non-crystalline HfO$_2$ with 6.7 surface OH groups per square nanometer, reaction O-H* + Hf(NMe2)4 → O-Hf(NMe2)3* + HNMe2 (Hf(NMe2)4 = tetrakis(dimethylamido)hafnium) at a full inhibitor layer of octylphosphonic acid (bound by OctPO3H2 + OH* → PC8H17O3* + H* + H2O; 5.0 per nm²), 1.19 nm² periodic slab, gas held at 10 Pa by transition-state theory on r2SCAN+rVV10 (remark: not checked against measurements; from a constrained structure, not a true saddle; one patch of a glass that a learned potential made; the final products' energy is unknown; the reference layer relaxed to a lower form; with estimated vibrations) => log10 of the net rate per site in s⁻¹, ignoring competing reactions (150 °C) -183.0, log10 of the net rate per site in s⁻¹, ignoring competing reactions (250 °C) -149.0, log10 of the net rate per site in s⁻¹, ignoring competing reactions (350 °C) -126.0